DFT results

r2SCAN+rVV10 gives the band of the rock of CH3 bonded to Si (mixed with the motion of the slab's own bonds; the 3rd highest in wavenumber of 3 such; one mode per cell) at the reacting site after the step O-H* + SiMe3Cl → O-SiMe3* + HCl on amorphous SiO2 surface model (OH coverage = 4.1 nm⁻²) (1.5 nm² cell) (remark: not checked against measurements; one small patch, and a learned potential made the glass; the product may have lower forms; less sure, as it couples to atoms that were held) an infrared intensity (per cell, field normal to the surface) of 3.3 km/mol.